SnSiO4 (P4122) by HSE -> average volume per atom 21.9 Å³ per atom